First-principles data

* O vacancy near the interface of SiO2 on the polar faces of 4H-SiC, 5.2 Å into the amorphous SiO2 from interface 1, the Si face, (0001), of 4H-SiC against SiO2, total charge 0, reaction: Si-Si + a free H atom → Si• + H-Si, or a bridge of H: LC-ωPBE (remark: one path at one site in one model; not checked against measurements) reaction energy (final less initial state) -2.11 eV
* isolated Pd adatom on 2 ML of pseudomorphic Pd on Mo(110): GGA-PBEsol (remark: not checked against measurements; the adatom is partly embedded, or the surface buckles under it; probably depends on the cell's size; the added element's arrangement is assumed) hopping diffusion barrier in the easiest direction 0.526 eV, barrier for exchange with a surface atom 1.041 eV
* transition state for gas-phase ligand exchange between GeCl4 and Ga(CH3)3 to give GeCl3CH3 and Ga(CH3)2Cl, reaction path with 2S+1 = 1: ωB97X-D3(BJ) magnitude of the imaginary frequency 164 cm-1, total Hirshfeld charge on the first reactant's atoms -0.04 e
* H at a regular Si–Si bond near the interface of SiO2 on Si0.75Ge0.25(001) held at the Si lattice constant by strain, 1.6 Å deep in Si0.75Ge0.25, measured from interface 1: r²SCAN (remark: one site in one model; its depth differs with its charge; not checked against measurements) binding energy (positive if bound) relative to a free H atom (charge 0 before and after) 1.06 eV, binding energy (positive if bound) relative to a free H atom (Fermi level at the CBM of Si0.75Ge0.25) 1.33 eV
* 4H-carborundum, Mg-for-Si substitution complexed with a vanadium-for-Si substitution, 4H polytype, charge 0, spin 1/2, on the hexagonal site of Si and the quasi-cubic site of Si, about C1 symmetry, nucleus: Mg with 4 C at 2.06 to 2.16 Å, part of the defect, 2.16 Å from the atom with the most spin: HSE06 (remark: rough, as it's sensitive to the k-mesh; the isotropic part lacks core polarization) principal ²⁵Mg hyperfine value (smallest in size) 2.14 MHz, principal ²⁵Mg hyperfine value (middle in size) 12.1 MHz, principal ²⁵Mg hyperfine value (largest in size) 12.4 MHz
* oxidative attack of aqueous H2O2, accompanied by the H3O⁺ ion, on the Ga–As bond of the Ga(OH)2(H2O)-AsH2 cluster representing GaAs, 1 mol dm⁻³ preassociated etchant, 3 further water molecules treated explicitly, oxidation in more than one elementary step: r2SCAN-D4/SMD//B3LYP-D4 (remark: this method missed its lab check; the metal has fewer neighbors than in many solids, so may react far more easily than its film; the metal may hold too few waters; ωB97M-V's barriers on metals are below measured ones) log10 of the Eyring rate per bond in s⁻¹ (25 °C, 1 mol/L of preassociated etchant) 2.6
* titanium mononitride in Fm-3m, #225, ordered alloy with Co on 1 of 8 Ti sites, neutral Ti7CoN8 cell of symmetry Fm-3m, in tension along [100], other stresses relaxed: r²SCAN transverse strain (perpendicular to the load and to [010], at 15% tensile strain) -2.3 %, transverse strain (perpendicular to the load and to [010], at 17.5% tensile strain) -2.6 %, transverse strain (perpendicular to the load and to [010], at 20% tensile strain) -2.9 %
* a-InGaZnO (In:Ga:Zn = 4:1:1), Ga atom (bonded to 4 O; 3.90 Å from the defect) at an O vacancy (charge +2; the missing O was bonded to 4 In; nearest metals In at 2.0 Å, In at 2.6 Å, In at 2.6 Å, In at 2.7 Å and In at 3.6 Å): r²SCAN (remark: such values missed their lab check; a learned potential made the glass; includes a lasting rearrangement of the glass) quadrupole coupling C_Q of ⁷¹Ga 7.5 MHz, field-gradient asymmetry η 0.71
* bare (0001)-oriented β-Si3N4 surface, C atom (bonded to 3 H and Si, and to Si of the surface) of intact adsorbed SiMe4, coverage 0.67 × 10¹⁴ cm⁻²: PBEsol ΔSCF on r2SCAN+rVV10 geometries (remark: its lab check passed, but had no case like this; the surface is metastable, as it has a lower form; at best metastable, as a reacted form is lower) core-level C 1s binding energy (from the vacuum level of the adsorbate-free surface, calibrated to one measured line) 290.40 eV
* amorphous SiOₓ with x = 1.75 (modelled as Si40O70), one HF molecule, at one cell's lowest site, centred 2.74 Å from the nearest atom of the undisturbed glass, closest contact H to O 1.77 Å: rev-vdW-DF2 on r2SCAN+rVV10 geometries (remark: not checked against measurements; the glass is a bond-switching model) solution energy (from the free gas, negative if bound) -0.40 eV
* short-circuited metal-insulator-metal stack (metal: W(111), insulator: wurtzite Al0.86B0.14N(0001)), bcc tungsten constrained to the film's in-plane cell, ordered alloy 8 cationic layers thick with minority cations along zigzag chains, one domain, sharp interfaces: r2SCAN+rVV10 (remark: not checked against measurements) out-of-plane zero-field polarization of the structure in the film's middle (counted from the layered hexagonal structure) 136.6 μC/cm², electric displacement field in the film's middle 134.7 μC/cm², out-of-plane strain in the film's middle (relative to the bulk at the same in-plane lattice) 0.0 %, mean out-of-plane polar cation-anion offset in the bulk 0.56 Å
* PtSSe/PtS2 heterobilayer (PtSSe on top, ordered Se-Pt-S from the bottom) under interlayer sliding from AbC AcB to AbC BaC stacking, stacking notation starts at the bottom, capitals mark anions, common in-plane lattice imposed on the layers: rev-vdW-DF2 (remark: not checked against measurements) lattice constant 3.585 Å, change in the electrostatic potential step (vacuum above minus below) -191.2 mV, switchable 2D polarization (half the magnitude of the change in the vertical dipole per area) 0.846 pC/m